DFT results

Crystal; Case; Method; Remark; Infrared intensity I_⊥ (per cell, field perpendicular to the surface plane) [km/mol]
amorphous SiO2 slab bearing 4.1 OH per square nanometer of surface; "band of the bend of OH bonded to Si (the lower in wavenumber of 2 such; 2 modes per cell) at the reacting site before the step O-H* + O-HfBr3* → (O)2HfBr2* + HBr (earlier: HfBr4 binds at O-H and loses Br as HBr), in-plane cell area of 1.5 nm²"; r²SCAN+rVV10; "not checked against measurements; one small patch, and a learned potential made the glass"; 12